First-principles data

At the optB88-vdW//rev-vdW-DF2 level, acetylacetonate adsorbates on molybdenum (321) (1.11 nm² cell, acac: acetylacetonate) (remark: not checked against measurements) shows a coverage-dependent average formation energy per adsorbate, θ = 0.9 nm⁻², relative to CH4, H2O and H2 in the gas phase of 1.83 eV, a coverage-dependent average formation energy per adsorbate, θ = 1.8 nm⁻², relative to CH4, H2O and H2 in the gas phase of 1.70 eV, a coverage-dependent average formation energy per adsorbate, θ = 2.7 nm⁻², relative to CH4, H2O and H2 in the gas phase of 1.98 eV and a coverage-dependent average formation energy per adsorbate, θ = 3.6 nm⁻², relative to CH4, H2O and H2 in the gas phase of 2.31 eV. At the optB88-vdW//rev-vdW-DF2 level, an atomic iodine overlayer on the Mo/Si-terminated tetragonal MoSi2(110) surface (surface cell area 1.25 nm²) (remark: not checked against measurements; the surface itself rearranges) shows an average formation energy per adsorbed species at 8.0 per square nanometre, relative to I2 in the gas phase of -1.23 eV. At the r2SCAN+rVV10//rev-vdW-DF2 level, an overlayer of SiH on Si-terminated C49-TiSi2(021) (a < c < b setting) (surface cell area 1.36 nm²) (remark: not checked against measurements) shows an adlayer formation energy per adsorbate at 0.7/nm², with gaseous SiH4 and H2 as reference states of -0.69 eV, an adlayer formation energy per adsorbate at 2.2/nm², with gaseous SiH4 and H2 as reference states of -0.70 eV, an adlayer formation energy per adsorbate at 3.7/nm², with gaseous SiH4 and H2 as reference states of -0.57 eV, an adlayer formation energy per adsorbate at 5.9/nm², with gaseous SiH4 and H2 as reference states of -0.48 eV, an adlayer formation energy per adsorbate at 7.4/nm², with gaseous SiH4 and H2 as reference states of -0.48 eV and an adlayer formation energy per adsorbate at 9.6/nm², with gaseous SiH4 and H2 as reference states of -0.41 eV. At the optB88-vdW//rev-vdW-DF2 level, the N-terminated (10-11) surface of ε-phase TaN with a layer of adsorbed O atoms (surface cell area 1.12 nm²) (remark: not checked against measurements; the surface itself rearranges; at best metastable in rev-vdW-DF2; may be far too high, as forms that rebuild the surface were set aside) shows an average formation energy per adsorbed species at 21.4 per square nanometre, relative to O2 in the gas phase of -2.42 eV. According to RPBE//rev-vdW-DF2, C2H5/Ru(0001) (surface cell area 1.02 nm²) (remark: at best metastable in rev-vdW-DF2; a forced packing, past saturation) has an adlayer formation energy per adsorbate at 9.8/nm², with gaseous CH4 and H2 as reference states of 3.08 eV and an adlayer formation energy per adsorbate at 10.8/nm², with gaseous CH4 and H2 as reference states of 3.55 eV. At the rev-vdW-DF2 level, surface-bound N(CH3)2 on the mixed Ni/Si-terminated (111) plane of NiSi (surface cell area 1.16 nm²) (remark: not checked against measurements) shows a coverage-dependent average formation energy per adsorbate, θ = 0.9 nm⁻², relative to CH4, NH3 and H2 in the gas phase of 0.65 eV, a coverage-dependent average formation energy per adsorbate, θ = 1.7 nm⁻², relative to CH4, NH3 and H2 in the gas phase of 0.66 eV, a coverage-dependent average formation energy per adsorbate, θ = 2.6 nm⁻², relative to CH4, NH3 and H2 in the gas phase of 0.66 eV, a coverage-dependent average formation energy per adsorbate, θ = 3.5 nm⁻², relative to CH4, NH3 and H2 in the gas phase of 0.79 eV, a coverage-dependent average formation energy per adsorbate, θ = 4.3 nm⁻², relative to CH4, NH3 and H2 in the gas phase of 0.94 eV and a coverage-dependent average formation energy per adsorbate, θ = 5.2 nm⁻², relative to CH4, NH3 and H2 in the gas phase of 1.15 eV. At the rev-vdW-DF2 level, an adlayer of atomic Si on Rh(111) (1.01 nm² cell) shows an adlayer formation energy per adsorbate at 1.0/nm², with gaseous SiH4 and H2 as reference states of -1.49 eV, an adlayer formation energy per adsorbate at 4.0/nm², with gaseous SiH4 and H2 as reference states of -1.46 eV, an adlayer formation energy per adsorbate at 6.0/nm², with gaseous SiH4 and H2 as reference states of -1.43 eV, an adlayer formation energy per adsorbate at 7.9/nm², with gaseous SiH4 and H2 as reference states of -1.41 eV, an adlayer formation energy per adsorbate at 9.9/nm², with gaseous SiH4 and H2 as reference states of -1.34 eV and an adlayer formation energy per adsorbate at 11.9/nm², with gaseous SiH4 and H2 as reference states of -1.21 eV. At the r2SCAN+rVV10//rev-vdW-DF2 level, HCOO/Ir(111) (surface cell area 1.03 nm²) shows a coverage-dependent average formation energy per adsorbate, θ = 1.0 nm⁻², relative to H2O, CH4 and H2 in the gas phase of 1.13 eV, a coverage-dependent average formation energy per adsorbate, θ = 2.9 nm⁻², relative to H2O, CH4 and H2 in the gas phase of 1.06 eV, a coverage-dependent average formation energy per adsorbate, θ = 4.8 nm⁻², relative to H2O, CH4 and H2 in the gas phase of 1.03 eV, a coverage-dependent average formation energy per adsorbate, θ = 5.8 nm⁻², relative to H2O, CH4 and H2 in the gas phase of 1.02 eV, a coverage-dependent average formation energy per adsorbate, θ = 6.8 nm⁻², relative to H2O, CH4 and H2 in the gas phase of 1.02 eV and a coverage-dependent average formation energy per adsorbate, θ = 7.8 nm⁻², relative to H2O, CH4 and H2 in the gas phase of 1.01 eV.